Computed values

Within r²SCAN+SOC, B2 PdAl (Pm$\bar{3}$m, No. 221) (structure optimized with r2SCAN) is found to have a Sharvin conductance per unit area through the (001) plane of 0.897 ×10¹⁵ S/m², a Sharvin conductance per unit area through the (110) plane of 0.916 ×10¹⁵ S/m² and a Sharvin conductance per unit area through the (111) plane of 0.951 ×10¹⁵ S/m².
D022 titanium trialuminide (I4/mmm, No. 139) (Al3Ti-type structure) was studied in r²SCAN+SOC (remark: not checked against measurements), where its Sharvin conductance per unit area through the (001) plane equals 0.497 ×10¹⁵ S/m², its Sharvin conductance per unit area through the (100) plane equals 0.551 ×10¹⁵ S/m², its Sharvin conductance per unit area through the (110) plane equals 0.494 ×10¹⁵ S/m², its Sharvin conductance per unit area through the (101) plane equals 0.546 ×10¹⁵ S/m², its Sharvin conductance per unit area through the (111) plane equals 0.504 ×10¹⁵ S/m² and its average Sharvin conductance per unit area over all plane orientations equals 0.524 ×10¹⁵ S/m².
Ga12 Lu4 Ni1 (Im$\bar{3}$m, No. 229) (structure optimized with r2SCAN) was studied in PBEsol, where its Sharvin conductance per unit area through the (001) plane equals 0.224 ×10¹⁵ S/m², its Sharvin conductance per unit area through the (110) plane equals 0.225 ×10¹⁵ S/m² and its Sharvin conductance per unit area through the (111) plane equals 0.229 ×10¹⁵ S/m².
Within PBEsol, C15 LaRh2 (Fd-3m) (r2SCAN structure) is found to have a Sharvin conductance per unit area through the (001) plane of 0.431 ×10¹⁵ S/m², a Sharvin conductance per unit area through the (110) plane of 0.406 ×10¹⁵ S/m² and a Sharvin conductance per unit area through the (111) plane of 0.401 ×10¹⁵ S/m².
ScRh3C (Pm-3m) (r2SCAN structure) was studied in r²SCAN+SOC (remark: its Fermi surface is small, so slight doping could change this greatly), where its Sharvin conductance per unit area through the (001) plane equals 0.0362 ×10¹⁵ S/m², its Sharvin conductance per unit area through the (110) plane equals 0.0325 ×10¹⁵ S/m² and its Sharvin conductance per unit area through the (111) plane equals 0.0326 ×10¹⁵ S/m².
Within HSE06, B2 Co1 Mo2 (Immm, No. 71) (remark: not checked against measurements; this method has a lower state, which isn't used) is found to have a Sharvin conductance per unit area through the (001) plane of 0.562 ×10¹⁵ S/m², a Sharvin conductance per unit area through the (100) plane of 0.693 ×10¹⁵ S/m², a Sharvin conductance per unit area through the (010) plane of 0.902 ×10¹⁵ S/m², a Sharvin conductance per unit area through the (110) plane of 0.749 ×10¹⁵ S/m², a Sharvin conductance per unit area through the (101) plane of 0.681 ×10¹⁵ S/m² and a Sharvin conductance per unit area through the (011) plane of 0.814 ×10¹⁵ S/m².
Within HSE06, Hf5GaSn3 (P63/mcm) (r2SCAN structure) is found to have a Sharvin conductance per unit area through the (0001) plane of 0.469 ×10¹⁵ S/m², a Sharvin conductance per unit area through the (10$\bar{1}$0) plane of 0.273 ×10¹⁵ S/m², a Sharvin conductance per unit area through the (11$\bar{2}$0) plane of 0.276 ×10¹⁵ S/m² and a Sharvin conductance per unit area through the (10$\bar{1}$1) plane of 0.426 ×10¹⁵ S/m².
Within HSE06, E-phase TiNiSi (r²SCAN geometry, b < a < c setting) is found to have a Sharvin conductance per unit area through the (111) plane of 0.0604 ×10¹⁵ S/m².
Within PBEsol, B2 IrAl (Pm$\bar{3}$m, No. 221) (remark: not checked against measurements) is found to have a Sharvin conductance per unit area through the (001) plane of 0.342 ×10¹⁵ S/m², a Sharvin conductance per unit area through the (110) plane of 0.323 ×10¹⁵ S/m², a Sharvin conductance per unit area through the (111) plane of 0.326 ×10¹⁵ S/m² and an average Sharvin conductance per unit area over all plane orientations of 0.328 ×10¹⁵ S/m².
Within HSE06, A15 Mo$_3$Os (structure optimized with r2SCAN) is found to have a Sharvin conductance per unit area through the (001) plane of 0.821 ×10¹⁵ S/m², a Sharvin conductance per unit area through the (110) plane of 0.860 ×10¹⁵ S/m² and a Sharvin conductance per unit area through the (111) plane of 0.888 ×10¹⁵ S/m².
YIrGe (Pnma) (r2SCAN structure, axes b < a < c) was studied in LAK, where its Sharvin conductance per unit area through the (111) plane equals 0.262 ×10¹⁵ S/m².
B2 Co3 Zr1 (P6/mmm, No. 191) (structure optimized with r2SCAN) was studied in PBEsol (remark: the lattice has imaginary phonons at 295 K in one or more functionals), where its Sharvin conductance per unit area through the (0001) plane equals 1.22 ×10¹⁵ S/m², its Sharvin conductance per unit area through the (10$\bar{1}$0) plane equals 0.422 ×10¹⁵ S/m², its Sharvin conductance per unit area through the (11$\bar{2}$0) plane equals 0.415 ×10¹⁵ S/m² and its Sharvin conductance per unit area through the (10$\bar{1}$1) plane equals 1.04 ×10¹⁵ S/m².
HfAu (P4/nmm) (r2SCAN structure) was studied in r²SCAN, where its Sharvin conductance per unit area through the (001) plane equals 0.365 ×10¹⁵ S/m², its Sharvin conductance per unit area through the (100) plane equals 0.573 ×10¹⁵ S/m², its Sharvin conductance per unit area through the (110) plane equals 0.545 ×10¹⁵ S/m², its Sharvin conductance per unit area through the (101) plane equals 0.545 ×10¹⁵ S/m² and its Sharvin conductance per unit area through the (111) plane equals 0.525 ×10¹⁵ S/m².
Within r²SCAN, In1 Ru1 Sc2 (P4/mmm, No. 123) (remark: not checked against measurements) is found to have a Sharvin conductance per unit area through the (001) plane of 0.476 ×10¹⁵ S/m², a Sharvin conductance per unit area through the (100) plane of 0.307 ×10¹⁵ S/m², a Sharvin conductance per unit area through the (110) plane of 0.349 ×10¹⁵ S/m², a Sharvin conductance per unit area through the (101) plane of 0.382 ×10¹⁵ S/m², a Sharvin conductance per unit area through the (111) plane of 0.388 ×10¹⁵ S/m² and an average Sharvin conductance per unit area over all plane orientations of 0.415 ×10¹⁵ S/m².
Within TASK, fcc gold (remark: not checked against measurements) is found to have a Sharvin conductance per unit area through the (001) plane of 0.871 ×10¹⁵ S/m², a Sharvin conductance per unit area through the (110) plane of 0.906 ×10¹⁵ S/m², a Sharvin conductance per unit area through the (111) plane of 0.849 ×10¹⁵ S/m² and an average Sharvin conductance per unit area over all plane orientations of 0.883 ×10¹⁵ S/m².
Within LAK, Heusler MgNi$_2$In (remark: not checked against measurements) is found to have a Sharvin conductance per unit area through the (001) plane of 0.940 ×10¹⁵ S/m², a Sharvin conductance per unit area through the (110) plane of 0.976 ×10¹⁵ S/m², a Sharvin conductance per unit area through the (111) plane of 1.02 ×10¹⁵ S/m² and an average Sharvin conductance per unit area over all plane orientations of 0.979 ×10¹⁵ S/m².
Within LAK, Au5 K1 (P6/mmm, No. 191) (structure optimized with r2SCAN) is found to have a Sharvin conductance per unit area through the (0001) plane of 0.524 ×10¹⁵ S/m², a Sharvin conductance per unit area through the (10$\bar{1}$0) plane of 0.377 ×10¹⁵ S/m², a Sharvin conductance per unit area through the (11$\bar{2}$0) plane of 0.384 ×10¹⁵ S/m² and a Sharvin conductance per unit area through the (10$\bar{1}$1) plane of 0.495 ×10¹⁵ S/m².
Within HSE06, δ-TaNi$_3$ (r2SCAN-optimized geometry with lattice parameters a < c < b) is found to have a Sharvin conductance per unit area through the (001) plane of 0.324 ×10¹⁵ S/m², a Sharvin conductance per unit area through the (100) plane of 0.611 ×10¹⁵ S/m², a Sharvin conductance per unit area through the (010) plane of 0.691 ×10¹⁵ S/m², a Sharvin conductance per unit area through the (110) plane of 0.592 ×10¹⁵ S/m², a Sharvin conductance per unit area through the (101) plane of 0.516 ×10¹⁵ S/m² and a Sharvin conductance per unit area through the (011) plane of 0.536 ×10¹⁵ S/m².
Bi1 Ni1 Zr1 (F$\bar{4}$3m, No. 216) (structure optimized with r2SCAN) was studied in r²SCAN+SOC, where its Sharvin conductance per unit area through the (001) plane equals 0.487 ×10¹⁵ S/m², its Sharvin conductance per unit area through the (110) plane equals 0.540 ×10¹⁵ S/m² and its Sharvin conductance per unit area through the (111) plane equals 0.566 ×10¹⁵ S/m².
Within PBEsol, CaRhIn (Pnma) (r2SCAN structure, axes b < a < c) is found to have a Sharvin conductance per unit area through the (111) plane of 0.522 ×10¹⁵ S/m².
half-Heusler MgNiSb (F-43m) was studied in HSE06 (remark: not checked against measurements), where its Sharvin conductance per unit area through the (001) plane equals 0.711 ×10¹⁵ S/m², its Sharvin conductance per unit area through the (110) plane equals 0.699 ×10¹⁵ S/m², its Sharvin conductance per unit area through the (111) plane equals 0.741 ×10¹⁵ S/m² and its average Sharvin conductance per unit area over all plane orientations equals 0.718 ×10¹⁵ S/m².
hexagonal zirconium monophosphide (P6$_3$/mmc, No. 194) (structure optimized with r2SCAN) was studied in HSE06, where its Sharvin conductance per unit area through the (0001) plane equals 0.229 ×10¹⁵ S/m², its Sharvin conductance per unit area through the (10$\bar{1}$0) plane equals 0.308 ×10¹⁵ S/m², its Sharvin conductance per unit area through the (11$\bar{2}$0) plane equals 0.315 ×10¹⁵ S/m² and its Sharvin conductance per unit area through the (10$\bar{1}$1) plane equals 0.305 ×10¹⁵ S/m².
LaPd2Ga3 (P6/mmm) (r2SCAN structure) was studied in r²SCAN, where its Sharvin conductance per unit area through the (0001) plane equals 0.430 ×10¹⁵ S/m², its Sharvin conductance per unit area through the (10$\bar{1}$0) plane equals 0.633 ×10¹⁵ S/m², its Sharvin conductance per unit area through the (11$\bar{2}$0) plane equals 0.652 ×10¹⁵ S/m² and its Sharvin conductance per unit area through the (10$\bar{1}$1) plane equals 0.598 ×10¹⁵ S/m².
Within HSE06, Cd1 Pd5 Se1 (P4/mmm, No. 123) (structure optimized with r2SCAN) is found to have a Sharvin conductance per unit area through the (001) plane of 0.261 ×10¹⁵ S/m², a Sharvin conductance per unit area through the (100) plane of 0.275 ×10¹⁵ S/m², a Sharvin conductance per unit area through the (110) plane of 0.280 ×10¹⁵ S/m², a Sharvin conductance per unit area through the (101) plane of 0.291 ×10¹⁵ S/m² and a Sharvin conductance per unit area through the (111) plane of 0.283 ×10¹⁵ S/m².
Within HSE06, As1 Ni1 Ta1 (Pnma, No. 62) (r²SCAN geometry, b < a < c setting) is found to have a Sharvin conductance per unit area through the (111) plane of 0.139 ×10¹⁵ S/m².
Within LAK, Hf1 Ru1 Si1 (Ima2, No. 46) (DFT-r2SCAN optimised structure, c$_0$ < a$_0$ < b$_0$) is found to have a Sharvin conductance per unit area through the (111) plane of 0.262 ×10¹⁵ S/m².
C1 Rh3 Y1 (Pm$\bar{3}$m, No. 221) (structure optimized with r2SCAN) was studied in LAK, where its Sharvin conductance per unit area through the (001) plane equals 0.118 ×10¹⁵ S/m², its Sharvin conductance per unit area through the (110) plane equals 0.103 ×10¹⁵ S/m² and its Sharvin conductance per unit area through the (111) plane equals 0.104 ×10¹⁵ S/m².
Within HSE06, Na2HgPb (Cmcm) (r2SCAN structure, axes c < b < a) is found to have a Sharvin conductance per unit area through the (111) plane of 0.133 ×10¹⁵ S/m².
titanium silicocarbide MAX phase (structure optimized with r2SCAN) was studied in LAK, where its Sharvin conductance per unit area through the (0001) plane equals 0.482 ×10¹⁵ S/m², its Sharvin conductance per unit area through the (10$\bar{1}$0) plane equals 0.472 ×10¹⁵ S/m², its Sharvin conductance per unit area through the (11$\bar{2}$0) plane equals 0.475 ×10¹⁵ S/m² and its Sharvin conductance per unit area through the (10$\bar{1}$1) plane equals 0.482 ×10¹⁵ S/m².
Within LAK, TaRhSi (Pnma) (r2SCAN structure, axes b < a < c) is found to have a Sharvin conductance per unit area through the (111) plane of 0.147 ×10¹⁵ S/m².
Br5 C2 La4 (Immm, No. 71) (crystal structure from r²SCAN, cell edges a, b, c in order of increasing length) was studied in LAK (remark: without dispersion, so weakly bound layers or chains may lie too far apart), where its Sharvin conductance per unit area through the (001) plane equals 0.0121 ×10¹⁵ S/m², its Sharvin conductance per unit area through the (100) plane equals 0.195 ×10¹⁵ S/m², its Sharvin conductance per unit area through the (010) plane equals 0.0527 ×10¹⁵ S/m², its Sharvin conductance per unit area through the (110) plane equals 0.176 ×10¹⁵ S/m², its Sharvin conductance per unit area through the (101) plane equals 0.191 ×10¹⁵ S/m² and its Sharvin conductance per unit area through the (011) plane equals 0.0482 ×10¹⁵ S/m².
Within r²SCAN+SOC, B4 Ti3 (Immm, No. 71) (remark: not checked against measurements) is found to have a Sharvin conductance per unit area through the (001) plane of 0.404 ×10¹⁵ S/m², a Sharvin conductance per unit area through the (100) plane of 0.723 ×10¹⁵ S/m², a Sharvin conductance per unit area through the (010) plane of 0.417 ×10¹⁵ S/m², a Sharvin conductance per unit area through the (110) plane of 0.616 ×10¹⁵ S/m², a Sharvin conductance per unit area through the (101) plane of 0.712 ×10¹⁵ S/m² and a Sharvin conductance per unit area through the (011) plane of 0.421 ×10¹⁵ S/m².